r²SCAN+rVV10 predicts that CdC2H3PO3·H2O (Pmn21) has an electric field gradient Vzz at Cd of -5.81 ×10²¹ V/m², an EFG asymmetry parameter η at the Cd site of 0.63, an electric field gradient Vzz at P of -2.34 ×10²¹ V/m² and an EFG asymmetry parameter η at the P site of 0.83.
r²SCAN+U gives Ba₂Cu₅F₁₄ (C2/c, no. 15) an electric field gradient Vzz at Ba of 3.76 ×10²¹ V/m², an EFG asymmetry parameter η at the Ba site of 0.91, a magnitude of the Ba quadrupole coupling constant of 21.4 MHz and a highest zero-field quadrupole resonance frequency of the Ba nuclei of 12.1 MHz.
r2SCAN meta-GGA gives ZrMnAl₂ (Cmcm, no. 63) an electric field gradient Vzz at Zr of -4.31 ×10²¹ V/m², an EFG asymmetry parameter η at the Zr site of 0.03, a magnitude of the Zr quadrupole coupling constant of 18.4 MHz, a highest zero-field quadrupole resonance frequency of the Zr nuclei of 5.51 MHz, an electric field gradient Vzz at Mn of -3.41 ×10²¹ V/m² and an EFG asymmetry parameter η at the Mn site of 0.96.
r²SCAN+rVV10 gives Rb₆KO₄ (P6₃mc, no. 186) an electric field gradient Vzz at K of -0.93 ×10²¹ V/m², an EFG asymmetry parameter η at the K site of 0.90, a magnitude of the K quadrupole coupling constant of 1.36 MHz and a highest zero-field quadrupole resonance frequency of the K nuclei of 0.764 MHz.